formula; space group; measured; functional; remark; net spin moment [μB per atom]
Ti2Si2O7; C2/m; -; r²SCANh; -; 0.0
α-zinc diphosphide; -; -; r2SCAN; -; 0.0
Rb2MgAlGe2; Pccm; -; r2SCAN; the magnetic order is undecided; 0.1
Ir1 Ni40 Te32; Pm; -; r2SCAN; the magnetic order is undecided; 0.0
Mn1 O5 Re1; P-1; -; r2SCAN; -; 0.0
Ti8Al2Sn3N4; Pm; -; r2SCAN; -; 0.0
C1 Ga1 Y1; Cmcm; -; r2SCAN; -; 0.0
Co2 Ge1 Zr1; Pnma; -; r2SCAN; -; 0.0
Au5 Cu2 In1; I4/mmm; -; r2SCAN; -; 0.0
Cs2Pb2O3; Pnma; -; HSE06; -; 0.0
Co3 Ni2; P4132; Co0.6Ni0.4 (alloy, Fm-3m): saturation moment per atom = 1.33 μB; r2SCAN; -; 1.4
Hf2ZrO6; P42/nmc; -; HSE06; -; 0.0
Al10 Ga1 K1 S24 Zn8; P1; -; HSE06; -; 0.0
Ce1 Pt8; I4/mmm; -; r2SCAN; -; 0.0
B1 Fe3 Ga1; R-3m; -; r2SCAN; -; 0.0
Br1 C3 Nb9 P5 S1; P3m1; -; r²SCAN+D4; -; 0.0
Rh1 Ru3; R-3m; -; r2SCAN; -; 0.0
As1 Rh2 Sn1; P21; -; r²SCAN+rVV10; -; 0.0
B2 In1 Lu1 O6; R-3; -; r2SCAN; -; 0.0
Cu1 O4 Os1; I41md; -; r2SCAN; the magnetic order is undecided; 0.0
Cd1 O2 Rb2; C2/c; -; r2SCAN; -; 0.0
Gd1 Ge26 P1 Si26; R3m; -; r2SCAN; -; 0.0
Ag4 As1 Hg4 O16 V3; Pm; -; r2SCAN; -; 0.0
In1 Li1 Te4 Zn2; P2221; -; r²SCAN+rVV10; -; 0.0
Rh1 Ru1 Zn6; Fm-3m; -; r2SCAN; -; 0.0
Ta7 Te2 Tl1; P4/mmm; -; r²SCAN+rVV10; -; 0.0
Ca6 Hf1 O8; Cmmm; -; HSE06; -; 0.0
Na2Si3O7; Aem2; -; r2SCAN; -; 0.0
O3 Rh1 Sc1; R3c; -; HSE06; -; 0.0
Al1 Ba3 H2 N1 O3; Pnma; -; r²SCAN+rVV10; -; 0.0
Ga1 Hf3 N3 Y2; Cmcm; -; r2SCAN; -; 0.0
B5 C2 N5; Cc; -; r²SCAN+rVV10; -; 0.0